compound & space group & theory & net spin moment [μ_B/atom] \\
\hline
Zr3InN & Pm-3m & DFT (PBEsol) & 0.00 \\
Mn₃Sb & I4/mmm, tetragonal & DFT (r2SCAN) & 0.00 \\